Crystal & Space group & Theory & Result \\
\hline
SrCaZnN2 & #107 & r2SCAN & rms displacement along one axis at 298 K (Sr) 0.079 Å; rms displacement along one axis at 298 K (Ca) 0.093 Å; rms displacement along one axis at 298 K (Zn) 0.088 Å; rms displacement along one axis at 298 K (N) 0.096 Å \\
La6Cu6O17 & #149 & r2SCAN & rms displacement along one axis at 298 K (La) 0.075 Å; rms displacement along one axis at 298 K (Cu) 0.071 Å; rms displacement along one axis at 298 K (O) 0.100 Å \\
Ge2ON2 & #36 & r2SCAN & rms displacement along one axis at 298 K (Ge) 0.063 Å; rms displacement along one axis at 298 K (O) 0.096 Å; rms displacement along one axis at 298 K (N) 0.078 Å \\
YPt2B2C & I4/mmm & r2SCAN & rms displacement along one axis at 298 K (Y) 0.085 Å; rms displacement along one axis at 298 K (Pt) 0.071 Å; rms displacement along one axis at 298 K (B) 0.082 Å; rms displacement along one axis at 298 K (C) 0.085 Å \\